{"compound": "Ru2RhAl3", "space_group": "Cmmm", "system": "on the lattice of Ru2NiAl3", "method": "DFT-HSE06", "density of states within about 0.2 eV of the Fermi level [states/eV per atom]": 0.284}